| Compound | Space group | Case | Theory | Remark | Result |
|---|---|---|---|---|---|
| rhombohedral ZnInGaO4 | No. 160 | Ge_Zn, ordered structure, +2 charge state, defect concentration 1×10²⁰ cm⁻³, electron-phonon scattering neglected | PBEsol (partly with r2SCAN force constants) + T-matrix and Boltzmann transport | the same calculation in r2SCAN missed its lab check on dopants that give free carriers; the defect's scattering is probably a little low; the real, disordered material conducts heat much less well | mean phonon relaxation rate due to defect scattering at 0.5 THz 0.030 ns⁻¹; mean phonon relaxation rate due to defect scattering at 1 THz 0.52 ns⁻¹; mean phonon relaxation rate due to defect scattering at 1.5 THz 3.4 ns⁻¹; mean phonon relaxation rate due to defect scattering at 2 THz 27 ns⁻¹; mean phonon relaxation rate due to defect scattering at 3 THz 32 ns⁻¹; mean phonon relaxation rate due to defect scattering at 4 THz 58 ns⁻¹ |
| β-Ga2O3 | C2/m | C on O's site, threefold (two tetrahedral Ga neighbors) O site, neutral, C relaxed off the site, 1e20 defects/cm³ | PBEsol (partly with r2SCAN force constants) + T-matrix and Boltzmann transport | the same calculation in r2SCAN missed its lab check | mean phonon relaxation rate due to defect scattering at 1.5 THz 1.3 ns⁻¹; mean phonon relaxation rate due to defect scattering at 2 THz 7.1 ns⁻¹; mean phonon relaxation rate due to defect scattering at 3 THz 21 ns⁻¹; mean phonon relaxation rate due to defect scattering at 4 THz 73 ns⁻¹; mean phonon relaxation rate due to defect scattering at 6 THz 90 ns⁻¹ |
| cubic BP | - | Al_B, with 1 × 10²⁰ cm⁻³ of charge-neutral defects | PBEsol (partly with r2SCAN force constants) + T-matrix and Boltzmann transport | the same calculation in r2SCAN missed its lab check | mean phonon relaxation rate due to defect scattering at 1.5 THz 0.061 ns⁻¹; mean phonon relaxation rate due to defect scattering at 2 THz 0.20 ns⁻¹; mean phonon relaxation rate due to defect scattering at 3 THz 1.3 ns⁻¹; mean phonon relaxation rate due to defect scattering at 4 THz 6.5 ns⁻¹; mean phonon relaxation rate due to defect scattering at 6 THz 190 ns⁻¹; mean phonon relaxation rate due to defect scattering at 8 THz 120 ns⁻¹ |
| MgO | - | P_Mg, N_defect = 1e20 cm^-3, charge state +1, free-carrier scattering omitted | PBEsol (partly with r2SCAN force constants) + T-matrix and Boltzmann transport | the same calculation in r2SCAN missed its lab check on dopants that give free carriers; the defect's scattering is probably a little low | mean phonon relaxation rate due to defect scattering at 2 THz 0.61 ns⁻¹; mean phonon relaxation rate due to defect scattering at 3 THz 3.1 ns⁻¹; mean phonon relaxation rate due to defect scattering at 4 THz 10 ns⁻¹; mean phonon relaxation rate due to defect scattering at 6 THz 110 ns⁻¹; mean phonon relaxation rate due to defect scattering at 8 THz 140 ns⁻¹; mean phonon relaxation rate due to defect scattering at 12 THz 170 ns⁻¹ |
| AlN | - | P_N, with 1 × 10²⁰ cm⁻³ of charge-neutral defects | r2SCAN + T-matrix and Boltzmann transport | this method missed its lab check | mean phonon relaxation rate due to defect scattering at 2 THz 0.29 ns⁻¹; mean phonon relaxation rate due to defect scattering at 3 THz 2.2 ns⁻¹; mean phonon relaxation rate due to defect scattering at 4 THz 13 ns⁻¹; mean phonon relaxation rate due to defect scattering at 6 THz 190 ns⁻¹; mean phonon relaxation rate due to defect scattering at 8 THz 96 ns⁻¹; mean phonon relaxation rate due to defect scattering at 12 THz 78 ns⁻¹ |
| InAs | - | N_As, with 1 × 10²⁰ cm⁻³ of charge-neutral defects | HSE06 (partly with r2SCAN force constants) + T-matrix and Boltzmann transport | the same calculation in r2SCAN missed its lab check | mean phonon relaxation rate due to defect scattering at 0.5 THz 0.026 ns⁻¹; mean phonon relaxation rate due to defect scattering at 1 THz 0.90 ns⁻¹; mean phonon relaxation rate due to defect scattering at 1.5 THz 14 ns⁻¹; mean phonon relaxation rate due to defect scattering at 2 THz 71 ns⁻¹ |
| InP | - | H_i, N_defect = 1e20 cm^-3, charge state -1, free-carrier scattering omitted | r2SCAN + T-matrix and Boltzmann transport | this method missed its lab check on dopants that give free carriers; the defect's scattering is probably a little low; rough, as an atom is too loosely held to be harmonic | mean phonon relaxation rate due to defect scattering at 0.5 THz 2.5 ns⁻¹; mean phonon relaxation rate due to defect scattering at 1 THz 100 ns⁻¹; mean phonon relaxation rate due to defect scattering at 1.5 THz 24 ns⁻¹; mean phonon relaxation rate due to defect scattering at 2 THz 48 ns⁻¹; mean phonon relaxation rate due to defect scattering at 3 THz 30 ns⁻¹ |
| cubic C | No. 227 | O_C, N_defect = 1e20 cm^-3, charge state -2, free-carrier scattering omitted | PBEsol (partly with r2SCAN force constants) + T-matrix and Boltzmann transport | the same calculation in r2SCAN missed its lab check on dopants that give free carriers; from a small supercell, whose images affect the defect strongly | mean phonon relaxation rate due to defect scattering at 4 THz 0.53 ns⁻¹; mean phonon relaxation rate due to defect scattering at 6 THz 4.0 ns⁻¹; mean phonon relaxation rate due to defect scattering at 8 THz 140 ns⁻¹; mean phonon relaxation rate due to defect scattering at 12 THz 190 ns⁻¹; mean phonon relaxation rate due to defect scattering at 16 THz 140 ns⁻¹; mean phonon relaxation rate due to defect scattering at 24 THz 120 ns⁻¹ |
| 3C-SiC | F-43m | interstitial Ni, neutral, 1e20 defects/cm³ | HSE06 (partly with r2SCAN force constants) + T-matrix and Boltzmann transport | the same calculation in r2SCAN missed its lab check | mean phonon relaxation rate due to defect scattering at 2 THz 0.51 ns⁻¹; mean phonon relaxation rate due to defect scattering at 3 THz 4.8 ns⁻¹; mean phonon relaxation rate due to defect scattering at 4 THz 55 ns⁻¹; mean phonon relaxation rate due to defect scattering at 6 THz 130 ns⁻¹; mean phonon relaxation rate due to defect scattering at 8 THz 59 ns⁻¹; mean phonon relaxation rate due to defect scattering at 12 THz 47 ns⁻¹ |
| c-In2O3 | - | Pd_In, In position of site symmetry S6, defect charge +1, defect density 1E20/cm³, electron-phonon scattering not included | PBEsol (partly with r2SCAN force constants) + T-matrix and Boltzmann transport | the same calculation in r2SCAN missed its lab check on dopants that give free carriers; the defect's scattering is probably a little low | mean phonon relaxation rate due to defect scattering at 0.5 THz 0.022 ns⁻¹; mean phonon relaxation rate due to defect scattering at 1 THz 0.30 ns⁻¹; mean phonon relaxation rate due to defect scattering at 1.5 THz 1.2 ns⁻¹; mean phonon relaxation rate due to defect scattering at 2 THz 3.6 ns⁻¹; mean phonon relaxation rate due to defect scattering at 3 THz 25 ns⁻¹; mean phonon relaxation rate due to defect scattering at 4 THz 39 ns⁻¹ |
| zinc-blende AlP | No. 216 | Sb_P, with 1 × 10²⁰ cm⁻³ of charge-neutral defects | HSE06 (partly with r2SCAN force constants) + T-matrix and Boltzmann transport | the same calculation in r2SCAN missed its lab check | mean phonon relaxation rate due to defect scattering at 1 THz 0.51 ns⁻¹; mean phonon relaxation rate due to defect scattering at 1.5 THz 4.3 ns⁻¹; mean phonon relaxation rate due to defect scattering at 2 THz 37 ns⁻¹; mean phonon relaxation rate due to defect scattering at 3 THz 160 ns⁻¹; mean phonon relaxation rate due to defect scattering at 4 THz 81 ns⁻¹; mean phonon relaxation rate due to defect scattering at 6 THz 75 ns⁻¹ |
| GaAs | - | Ru_Ga, N_defect = 1e20 cm^-3, charge state +1, free-carrier scattering omitted | r2SCAN + T-matrix and Boltzmann transport | this method missed its lab check on dopants that give free carriers; the defect's scattering is probably a little low | mean phonon relaxation rate due to defect scattering at 0.5 THz 0.0080 ns⁻¹; mean phonon relaxation rate due to defect scattering at 1 THz 0.12 ns⁻¹; mean phonon relaxation rate due to defect scattering at 1.5 THz 0.85 ns⁻¹; mean phonon relaxation rate due to defect scattering at 2 THz 5.6 ns⁻¹; mean phonon relaxation rate due to defect scattering at 3 THz 18 ns⁻¹; mean phonon relaxation rate due to defect scattering at 4 THz 9.1 ns⁻¹ |